DFT results

formula; space group; case; method; remark; result; experimental value
CaPb2SnS4; P2/m; -; DFT-HSE06; -; calculated energy gap 0.54 eV; -
Ti2Ni3Cu(11-20) surface; P-3m1; 4.1 Å film; DFT (LDA); -; work function 4.43 eV; -
LaHg2Tl; Fm-3m; neutral La-on-Hg antisite defect (La_Hg), 32-atom cell; DFT-r2SCAN; -; electronic density of states near the Fermi level (within about 0.4 eV) 0.525 states/eV per atom; -
CaPtPdGa5(010) surface; Imm2; 11.0 Å film; DFT-r2SCAN; -; "avg. NN distance rNN 2.582 Å; z_max − z_min of the slab's atomic positions 10.12 Å; shortest interatomic contact 2.413 Å"; -
CaMgLaAg; P4mm; (110) surface, 5.3 Å film; mBEEF; -; electronic density of states near the Fermi level (within about 0.2 eV) 0.886 states/eV per atom; -
TiMo2TaS8; P-6m2; Se substituting for S (site 1 of 4), 4.17% Se; r2SCAN+rVV10; -; "unit-cell parameter a 3.255 Å; lattice constant c 24.66 Å; average distance from the dopant site to its 3 nearest neighbors 2.540 Å; volume change per atom 0.554 %"; -
ordered Sn0.25Ge0.125Si0.625; P3m1; neutral interstitial Si (Si_i), 64-atom cell, from the pure elements; DFT-PBEsol; doubtful; defect formation enthalpy ΔHf 1.71 eV; -
BaAl4O7; P63/m; -; DFT-r2SCAN; doubtful; direction-averaged hole mass mh (harmonic mean) 3.694 m_0; -
zinc-blende BP; F-43m; Bi substituting for P, 1 in 27; DD-r2SCANH; -; "calculated widest gap in the density of states around EF 1.818 eV; calculated E_gap (HOMO-LUMO) 1.818 eV"; undoped BP (adamantine, F-43m): band gap = 2.0 eV (300 K)
TiMn2Sb; Fm-3m; -; PBEsol+SOC; -; magnetic moment 0.23 Bohr magnetons per atom; -
Ba4Ca5; I4/mmm; -; MS0; -; electronic density of states near the Fermi level (within about 0.4 eV) 1.400 states/eV per atom; -
Y3Ru2Ge4; C2/m; -; DFT-PBEsol; -; wavenumber of the lowest-lying optical phonon at the Brillouin zone centre (negative if imaginary) 89.16 1/cm; -